{"formula": "Sr₂MgPt₂", "sg": "Immm", "xc": "r2SCAN", "electric field gradient Vzz at Pt [×10²¹ V/m²]": -28.7, "ηQ(Pt)": 0.36}
{"formula": "Li₂ScTiS₄", "sg": "P2/m", "xc": "r2SCAN", "Bader partial charge averaged over Li sites [e]": 0.91, "Bader partial charge averaged over Sc sites [e]": 1.85, "Bader partial charge averaged over Ti sites [e]": 1.74, "Bader partial charge averaged over S sites [e]": -1.35}
{"formula": "NdCrO4", "sg": "I41/amd", "xc": "HSE06", "remark": "4f levels left out", "theoretical smallest valence-to-conduction band separation at the same k-point [eV]": 2.21}
{"formula": "MgCoAs", "sg": "Pnma", "xc": "r2SCAN + SOC", "magnetocrystalline anisotropy energy per unit volume [MJ/m³]": 0.11, "magnetocrystalline anisotropy energy [meV per magnetic atom]": 0.031}
{"formula": "Fr2NaInBr6", "sg": "Fm-3m", "xc": "r2SCAN + SOC", "energy separation between the VBM and the split-off band [eV]": 0.30}
{"formula": "LaCeCd2As2O2", "sg": "P4mm", "xc": "r2SCAN", "number of electrons in occupied 4f states per Ce atom": 1.2, "Ce 4f-band center vs. VBM (occupied states) [eV]": -0.47, "number of electrons in occupied 4d states per Cd atom": 10, "Cd 4d-band center vs. VBM (occupied states) [eV]": -9.79, "number of electrons in occupied 4s states per As atom": 1.7, "As 4s-band center vs. VBM (occupied states) [eV]": -11.24}
{"formula": "high-temperature La₂WO₆", "case": "La-on-W antisite defect, Wyckoff position 2a at (0, 0.25, 0.52), chemical potentials most favourable to the defect", "xc": "r2SCAN with HSE06 band edges", "remark": "further charges may be stable", "ΔEf(q = 0) with the Fermi energy at the VBM [eV]": 4.20, "ΔEf(q = -1) with the Fermi energy at the VBM [eV]": 5.60, "ΔEf(q = -2) with the Fermi energy at the VBM [eV]": 7.60, "ΔEf(q = -3) with the Fermi energy at the VBM [eV]": 9.34}
{"formula": "BaMgP₂O₇", "sg": "P2₁/c", "case": "at 300 kelvin", "xc": "r2SCAN", "c-axis lattice thermal conductivity of a single 100 nm grain [W m-1 K-1]": 0.99}
{"formula": "TaNi₂Ir", "sg": "P4/mmm", "xc": "r2SCAN", "electric field gradient Vzz at Ir [×10²¹ V/m²]": -11.3, "ηQ(Ir)": 0.00, "size of the Ir NMR quadrupolar coupling CQ [MHz]": 223, "Ir NQR frequency ν_NQR (highest line) [MHz]": 112}
{"formula": "Ba₃NiRu₂O₉", "sg": "P3̄m1", "xc": "r2SCAN", "Néel point [K]": 265, "paramagnetic Curie temperature θp [K]": -117, "magnon energy bandwidth [meV]": 159, "maximum magnon propagation speed [km s⁻¹]": 16}
{"formula": "RbLiPa2Te5", "sg": "I4/mcm", "xc": "HSE06", "theoretical band-gap energy [eV]": 0.2}
{"formula": "Y4SiSb2", "sg": "I-42d", "xc": "r2SCAN+rVV10", "electric field gradient Vzz at Y [×10²¹ V/m²]": -1.98, "ηQ(Y)": 0.75, "electric field gradient Vzz at Sb [×10²¹ V/m²]": 8.56, "ηQ(Sb)": 0.84}
{"formula": "SrAl2Sb2O7", "sg": "R32", "case": "Si on Al's site, in the growth that favours it most", "xc": "r2SCAN with HSE06 band edges", "energy of defect formation with the Fermi level at the gap centre [eV]": 0.20}
{"formula": "Pt(001) on top of TiO₂(110) (rutile structure)", "xc": "r2SCAN+rVV10", "remark": "this method failed a lab check: a work of adhesion's change between two substrates", "ideal work of separation (W_sep) [J/m^2]": 0.94, "W_adh (upper limit 2 × metal surface energy) [J/m^2]": 0.94, "contact angle [deg]": 128}
{"formula": "KAg₅Cl₈", "sg": "P1̄", "xc": "r2SCAN+rVV10 shifted to the HSE06 gap", "direct optical absorption coefficient α at λ = 589 nm [per μm]": 14}
{"formula": "Ca₅PuN₄", "sg": "C2/m", "xc": "r2SCAN", "magnitude of the Pu spin magnetic moment with spin-orbit coupling [μB]": 3.49}